Calculations on trigonal BaMoBiO6 (space group P312) with hybrid DFT (HSE06) yield a near-Fermi-level density of states (DOS, window half-width ≈ 0.2 eV) of 0.169 states/eV per atom.